{"compound": "interstitial O2 in an amorphous In–Ga–Zn oxide with atomic ratio In:Ga:Zn = 2:1:3", "system": "at a site beside a void where it rests at charge 0 as a triplet O2 molecule, with O bonded to Zn at 2.32 Å, and O bonded to Zn at 2.35 Å", "method": "HSE06 (relaxed in HSE06)", "remark": "a learned potential made the glass; not checked against measurements, and a related check on crystals missed; one site in one model; includes a lasting rearrangement of the glass", "(0/2-) CTL below the CBM [eV]": 0.92, "(0/-) CTL below the CBM [eV]": 0.92}
{"compound": "O-site Cl dopant in a-InGaZnO4 (3 K/ps quench)", "system": "at an O site originally bonded to Ga at 1.85 Å, Zn at 1.96 Å, In at 2.16 Å, In at 2.38 Å", "method": "HSE06 (relaxed in HSE06)", "remark": "a learned potential made the glass; not checked against measurements; one site in one model", "(+/-) CTL below the CBM [eV]": -0.70}
{"compound": "N_O in amorphous In-Ga-Zn-O (In:Ga:Zn = 4:1:1)", "system": "at an O site originally bonded to Ga at 1.85 Å, Ga at 1.87 Å, In at 2.13 Å", "method": "HISS", "remark": "a learned potential made the glass; not checked against measurements, and a related check on crystals missed; a single hole may be bound too weakly; one site in one model", "(+/0) CTL below the CBM [eV]": 1.70, "(0/-) CTL below the CBM [eV]": 0.38, "(+/0) CTL above the VBM [eV]": 1.28, "(0/-) CTL above the VBM [eV]": 2.60}
{"compound": "self-trapped holes (a peroxide at charge +2) in amorphous In-Ga-Zn oxide (In:Ga:Zn = 1:1:2)", "system": "on atoms within a few Å of an O site at the top of the valence band, originally bonded to Zn at 1.83 Å, Zn at 1.91 Å, Zn at 1.92 Å", "method": "HISS", "remark": "a learned potential made the glass; not checked against measurements, and a related check on crystals missed; one site in one model", "(2+/0) CTL below the CBM [eV]": 2.41, "(2+/0) CTL above the VBM [eV]": 1.01}
{"compound": "Cl_O in amorphous In-Ga-Zn-O (In:Ga:Zn = 3:2:1)", "system": "at an O site originally bonded to Zn at 2.01 Å, In at 2.04 Å, In at 2.10 Å", "method": "HISS", "remark": "a learned potential made the glass; not checked against measurements; one site in one model; the ion has left its site, so it's more like an interstitial near a neutral vacancy", "(+/-) CTL below the CBM [eV]": -0.53}
{"compound": "Cl_O in amorphous In-Ga-Zn-O (In:Ga:Zn = 1:1:4)", "system": "at an O site originally bonded to Ga at 1.85 Å, Ga at 1.85 Å, Zn at 1.92 Å", "method": "HISS", "remark": "a learned potential made the glass; not checked against measurements; one site in one model; includes a lasting rearrangement of the glass", "(+/-) CTL below the CBM [eV]": -0.47}
{"compound": "F_O in amorphous In-Ga-Zn-O (In:Ga:Zn = 5:1:3)", "system": "at an O site originally bonded to Zn at 1.91 Å, Zn at 1.98 Å, In at 2.16 Å, In at 2.23 Å", "method": "HSE06 (relaxed in HSE06)", "remark": "a learned potential made the glass; not checked against measurements; one site in one model", "(+/-) CTL below the CBM [eV]": -1.55}
{"compound": "one F atom replacing one O atom in amorphous In-Zn oxide (In:Zn atomic ratio 1:1)", "system": "at an O site originally bonded to Zn at 1.95 Å, In at 2.05 Å, In at 2.11 Å", "method": "DD-PBE0", "remark": "a learned potential made the glass; not checked against measurements; one site in one model; the ion has left its site, so it's more like an interstitial near a neutral vacancy", "(+/-) CTL below the CBM [eV]": -0.62}
{"compound": "one Cl atom replacing one O atom in amorphous In-Zn oxide (In:Zn atomic ratio 1:2)", "system": "at an O site originally bonded to Zn at 1.92 Å, Zn at 1.99 Å, Zn at 2.08 Å, In at 2.10 Å", "method": "HISS", "remark": "a learned potential made the glass; not checked against measurements; one site in one model; the ion has left its site, so it's more like an interstitial near a neutral vacancy", "(+/-) CTL below the CBM [eV]": -1.31}
{"compound": "one F atom replacing one O atom in amorphous In-Ga oxide (In:Ga atomic ratio 1:1)", "system": "at an O site originally bonded to Ga at 1.82 Å, Ga at 2.01 Å, In at 2.16 Å, In at 2.20 Å", "method": "r2SCAN meta-GGA", "remark": "a learned potential made the glass; not checked against measurements; one site in one model; in a larger cell the conduction band may take its electrons", "(+/-) CTL below the CBM [eV]": -1.11}
{"compound": "N_O in amorphous In-Ga-Zn-O (In:Ga:Zn = 2:1:2)", "system": "at an O site originally bonded to Zn at 1.96 Å, In at 2.10 Å, In at 2.18 Å, In at 2.33 Å", "method": "HSE06 (relaxed in HSE06)", "remark": "a learned potential made the glass; not checked against measurements, and a related check on crystals missed; one site in one model; may include the glass's own relaxation", "(0/-) CTL below the CBM [eV]": 0.56, "(0/-) CTL above the VBM [eV]": 1.89}
{"compound": "N_O in amorphous In-Ga-Zn-O (In:Ga:Zn = 3:1:1)", "system": "at an O site originally bonded to In at 2.09 Å, In at 2.12 Å, In at 2.15 Å", "method": "HISS", "remark": "a learned potential made the glass; not checked against measurements, and a related check on crystals missed; one site in one model", "(+/-) CTL below the CBM [eV]": 0.74, "(+/-) CTL above the VBM [eV]": 2.49}